Crystal & Symmetry & System & Method & Remark & Result \\
\hline
intermetallic Hf2Ni2GaBi & I-42d & - & LDA & doubtful & calculated band gap Eg 0.41 eV \\
zirconium titanium nitride Zr3Ti5N8 & R-3m & - & r2SCAN-L & doubtful: it includes the strain energy of another functional's geometry & E_f -1.83 eV/atom \\
Sr2SeBr2 & R-3m & - & LDA (VWN) & - & hole effective mass mh* harmonically averaged over directions 0.882 mₑ \\
HfZrTiPd4As4 & Pm & Sc_Zr, 1 in every 4 substituted & r²SCAN & - & ΔE_sub -0.31 eV \\
Ti5GeSi2 & Fmmm & neutral Va_Ti (11-fold site), 32-atom simulation cell & GGA-PBEsol & doubtful: it relaxed to a cell whose proportions differ from the given one's by over 8% & average DOS within approximately ±0.4 eV of the Fermi level 1.016 states/eV per atom \\
tungsten aluminum oxide WAlO4 & Cmmm & Au_W, 1 in every 4 substituted & PET-OMAD-S (machine-learned potential) & - & ΔE_sub 6.24 eV \\
Hf2CSb & R-3m & (11-20) surface plane, 6.8 Å thick film & GGA-PBEsol & - & work function Φ 3.96 eV \\
PdTe5 & P2/m & (100) surface, 5.1 Å film & GGA-PBEsol & - & electron affinity (EA) 4.79 eV \\
vanadium manganese telluride VMn3Te8 & R-3m & - & rVV10 & - & atomic volume 27.4 A^3/atom \\
barium cobalt nitride Ba2CoN2 & C2/m & - & GGA-PBEsol & - & atomic volume 19.4 A^3/atom \\
TiAl3-type Pd3In & - & - & HSE & - & average DOS within approximately ±0.4 eV of the Fermi level 0.282 states/eV per atom \\
titanite-type CaGe2O5 & C2/c & K substituting for Ca, 1 in 4 & AM05+U & - & total spin magnetic moment of the cell 0.999 Bohr magnetons; max. atomic spin moment ms 0.550 Bohr magnetons \\
AgAsO3 & R-3 & Cu substituting for Ag, 1 in 8 & r2SCAN0 & doubtful & calculated widest gap in the density of states around EF 2.221 eV \\
palladium fluoride PdF4 & I41md & - & GGA-PBEsol & doubtful: the cell is unstable against strain in DFT & C11 115.6 GPa; C12 31.23 GPa; C13 32.28 GPa; C33 37.01 GPa; C44 20.95 GPa \\
tin sulfide Sn4S5 & I4/m & (0 0 1) surface plane, 11.1 Å thick film & vdW-DF3-opt1 & doubtful: it includes the strain energy of another functional's geometry & surface energy γ 0.35 J/m² \\
Nb5CrCN5 & Pm & Ta_Nb (site 2 of 5), 1 in every 10 substituted & optB88-vdW & not the ground state & average DOS within approximately ±0.4 eV of the Fermi level 0.424 states/eV per atom; DOS spin polarization near EF 5.60 %; total spin magnetic moment of the cell 5.882 Bohr magnetons; max. atomic spin moment ms 2.784 Bohr magnetons \\
hafnium titanium sulfide HfTiS4 & - & Ta_Hf in a sheet, 1 in every 6 substituted & r2SCAN+D3(BJ)-ATM & doubtful & ΔE_sub 1.80 eV \\
intermetallic Fe13Co2Ni & P4/mmm & Pd_Co (site 1 of 2), 1 in every 4 substituted & GGA-PBEsol & - & ΔE_sub 0.65 eV \\
intermetallic TiAgCu4 & F-43m & Zn_Cu, 1 in every 16 substituted & PET-OMat-S (machine-learned potential) & - & ΔE_sub -0.23 eV \\
SrH4O2Cl2 & C2/c & Br_Cl, 1 in every 8 substituted & HSE06+D3(BJ) & - & calculated widest gap in the density of states around EF 6.448 eV; calculated highest occupied to lowest unoccupied eigenvalue gap 6.448 eV \\
Zn7S3TeSe3 & Cm & - & r²SCAN & - & mass per unit volume 4.937 g/cm³; mean NN distance 2.396 Å; lattice parameter a 28.42 Å; unit cell dimension b 3.970 Å; lattice parameter c 5.583 Å; ∠(a, c) of the conventional cell 101.3 degrees \\
SrCuO2 & - & (100) film, about 9 Å thick, with Ni for the outermost Cu & optB88-vdW & - & work function Φ 2.21 eV \\
scandium aluminum tantalum oxide ScAlTa2O8 & Cmmm & (0 1 0) surface plane, 10.1 Å thick film & HSE & - & calculated Eg^dir 3.717 eV \\
CaCuBi & P-62m & - & PET-MAD-S 1.6 (machine-learned potential) & - & bulk modulus B0 52 GPa \\
zirconium tantalum cobalt silicide ZrTaCoSi2 & I-4m2 & - & PBEsol+DMFT & - & maximum dynamically screened moment of a d shell in the paramagnetic state 0.648 Bohr magnetons; largest instantaneous d-shell moment m_inst 1.526 Bohr magnetons; quasiparticle mass renormalisation 1.518 \\
intermetallic Fe5Rh & C2/m & - & HSE & - & average DOS within approximately ±0.2 eV of the Fermi level 0.367 states/eV per atom; DOS spin polarization near EF -53.19 %; max. atomic spin moment ms 3.160 Bohr magnetons \\
GaAl3As2Sb2 & P-4m2 & neutral Va_Sb, 32-atom simulation cell & vdW-DF-cx & doubtful & total spin magnetic moment of the cell 0.000 Bohr magnetons; max. atomic spin moment ms 0.000 Bohr magnetons \\
Nb4WMo5 & P4/mmm & - & HSE & - & average DOS within approximately ±0.2 eV of the Fermi level 0.496 states/eV per atom \\
intermetallic TaPd & P4/nmm & Pb_Ta, 1 in every 16 substituted & PET-OMat-S (machine-learned potential) & - & ΔE_sub 1.55 eV \\
magnesium copper gallium selenide Mg2CuGaSe4 & I-42m & As_Se, 1 in every 20 substituted & GGA-PBEsol & doubtful: the moment doesn't fit the electron count, so bands are partly filled on this k-mesh & total spin magnetic moment of the cell 0.791 Bohr magnetons; max. atomic spin moment ms 0.155 Bohr magnetons \\
intermetallic PtPd2Ni4 & R3m & (11-20) surface plane, 4.0 Å thick film & r²SCAN & - & net magnetization 0.73 μB per atom \\
barium strontium rhodium germanide BaSrRhGe & R3m & (11-20) surface plane, 4.3 Å thick film & HSE & doubtful: it includes the strain energy of another functional's geometry & surface energy γ 0.54 J/m² \\